First-principles data

DFT-HSE06 predicts that PbZn4Sn3O12 (#146) has a theoretical Eg of 2.47 eV. DFT-r2SCAN gives LaTi3PbBi3 (#69) a formation energy per atom of -0.48 eV per atom. r2SCAN+rVV10 predicts that a Ba5Al4Si4H6(0001) slab (#166) has an IP of 3.03 eV. PBEsol gives Si: the Si(001) surface with 2 P and 4 H added, structure 3f3fe4 an energy referenced to the starting point of 1.50 eV.